Simulation summary

Compound	Method	Remark	Energy of formation [eV/atom]
amorphous Si47Y45La8 oxide	r²SCAN	a learned potential made the glass	-3.406
amorphous Ge36Se26.4Si9Te28.6	r2SCAN+D3	a learned potential made the glass	-0.077